Y₂MgCa (P4/mmm) by HSE06 (remark: doubtful: it includes the strain energy of another functional's geometry) -> formation energy per atom -0.02 eV per atom
Sn₂Al₃ZnCa₃ (P6̄2m), (101̄0) slab, 18.8 Å thick film by r2SCAN+SOC -> density of states within about 0.2 eV of the Fermi energy 0.383 states/eV per atom
delta-SnAu, W_Au defect, 1-in-16 replacement by PBEsol -> substitution energy E_sub 2.48 eV
Ga₃Ba₂Si (P6̄m2), Sb_Si defect, 1-in-4 replacement by PBEsol -> density of states within about 0.4 eV of the Fermi energy 0.533 states/eV per atom
4Hc-tantalum diselenide, Bi_Ta defect (site 1 of 2), 1-in-12 replacement by rVV10 -> unit-cell parameter a 3.551 Å, lattice parameter c 25.78 Å, average distance from the dopant site to its 6 nearest neighbors 2.916 Å, relative change in volume per atom 3.034 %
Ta₂CoSe₆ (C2/m) by rev-vdW-DF2 -> average volume per atom 21.5 Å³ per atom
Al₂PtIrMg₄ (P6̄m2), (112̄0) slab, 10.8 Å thick film by SG4 -> work function Φ 4.13 eV
Hg₇Se₃Te₄ (Cm), Ga_Hg defect (site 6 of 7), 1-in-21 replacement by r2SCAN -> unit-cell parameter a 7.862 Å, b lattice parameter 4.535 Å, lattice parameter c 25.87 Å, average distance from the dopant site to its 4 nearest neighbors 2.544 Å, relative change in volume per atom -0.411 %
NbBa₂O₄ (I4/mmm), (001) slab, 6.6 Å thick film by optPBE-vdW -> work function Φ 2.40 eV
InSc₅YN₇ (Cm), Va_N[0] defect (site 7 of 7), pure-element reservoirs, 28-atom supercell by r2SCAN -> E_form 4.18 eV
low-cristobalite beryllium fluoride, (001) slab, 9.9 Å thick film by HSE12 (remark: doubtful: it includes the strain energy of another functional's geometry) -> surface energy 0.73 J/m2
HgAg₂GeSSe₃ (Cm), (010) slab, 8.3 Å thick film by PBEsol -> computed VBM–CBM gap 1.31 eV
Sr2PtNSb (P4/mmm), Y substituting for Sr, 1 in 12 by PBEsol -> density of states within about 0.4 eV of the Fermi energy 0.348 states/eV per atom
Ta2WTiC4 (I-4m2) by PBEsol -> average volume per atom 10.5 Å³ per atom
Zr2RuPt3Si4 (P-4m2), neutral Pt vacancy (5-fold site), 30-atom cell by HSE06 -> density of states within about 0.4 eV of the Fermi energy 0.252 states/eV per atom
ordered Rb₀.₅Li₀.₅Br (P4/nmm), (100) slab, 10.0 Å thick film by r2SCAN -> surface energy 0.17 J/m2
MoTa₄, (001) slab, parent-cubic {100} orientation, with a thickness of about 8 Å by PBEsol -> density of states within about 0.2 eV of the Fermi energy 0.944 states/eV per atom
Nb₂HfP (Cmcm), (010) slab, 9.8 Å thick film by r2SCAN -> work function Φ 3.76 eV
tetragonal silver indium selenide, Al_In defect, 1-in-8 replacement by r2SCAN -> computed max. energy gap near EF 0.531 eV, computed energy gap between occupied and unoccupied states 0.531 eV; vs experiment: undoped AgInSe2 (chalcopyrite, I-42d): band gap = 1.24 eV
RbO₈ (P1̄) by r2SCAN+D3(BJ) -> formation energy per atom -0.28 eV per atom
BNbO₄ (F4̄3m), (110) slab, 13.4 Å thick film by HSE06 -> computed Eg^dir 3.245 eV
InTi₃S₆ (R3̄), (112̄0) slab, 5.8 Å thick film by r2SCAN -> surface energy 0.38 J/m2
HfTlSe₂Cl (P2₁/m), (100) slab, 8.2 Å thick film by r2SCAN -> ionization potential 5.72 eV
PtTiS₃Te (Cm) by rVV10 -> average volume per atom 21.5 Å³ per atom
SnSrTeO₆ (P312), In_Sn defect, 1-in-6 replacement by PBEsol -> total spin magnetic moment of the cell 1 μB, maximum atom-resolved spin moment 0.094 μB
ZnMoZrHf (F4̄3m), (110) slab, 4.7 Å thick film by optB88-vdW (remark: doubtful: it includes the strain energy of another functional's geometry) -> surface energy 1.90 J/m2
Cu₂Nb (P6₃/mmc), Va_Cu[0] defect (site 1 of 2), supercell size: 36 atoms, chemical potential limit: Cu-rich by LDA (remark: doubtful: it includes the strain energy of another functional's geometry) -> E_form 2.02 eV
Al₃Cr₂ (P4₁32) by r2SCAN (remark: doubtful: it includes the strain energy of another functional's geometry) -> formation energy per atom -0.03 eV per atom; vs experiment: Cr0.4Al0.6 (alloy): formation enthalpy = -3.6 kcal/mol
Ge₅Se₅S (Cm) by PBEsol -> density of states within about 0.4 eV of the Fermi energy 0.395 states/eV per atom, energy of mixing ΔE_mix (reference states: Ge₅Se₆ and Ge₅S₆, both in space group C2/m) 1.643 meV/atom
NiFe₂Mn (R3̄m), (112̄0) slab, 3.6 Å thick film by PBEsol (remark: doubtful) -> density of states within about 0.2 eV of the Fermi energy 1.010 states/eV per atom, spin polarization near the Fermi level -46.19 %, maximum atom-resolved spin moment 3.511 μB
SnPtSc₂ (P2₁/m), (010) slab, 8.8 Å thick film by r2SCAN -> density of states within about 0.2 eV of the Fermi energy 0.477 states/eV per atom
Sn₄Cu₂Ni (C2/m), (010) slab, 8.2 Å thick film by HSE06 -> work function Φ 4.53 eV